Calculated properties

r²SCAN-D4//ωB97X-D3(BJ) gives the gas-phase dissociative ionization e⁻ + NsBu2 → CH3CH2CH(CH3)NC(CH3)CH2CH3⁺ + H + 2 e⁻ (parent molecule: di-sec-butylaminyl radical) (remark: not checked against measurements) a thermochemical onset at 0 K of 9.04 eV. PBE0-D3(BJ) gives the gas-phase reaction Bi(NMe2)2 → Bi(NMe2) + NMe2 a length of the Bi-N bond to the dissociating ligand before dissociation of 2.128 Å, a Σ(Wiberg-Mayer bond orders) to the leaving ligand of 0.91, a relaxed force constant of the breaking bond of 197 N/m, a total Bader charge of the departing ligand in the reactant complex of -0.46 e and an electronic bond dissociation energy without fragment relaxation of 183 kJ/mol.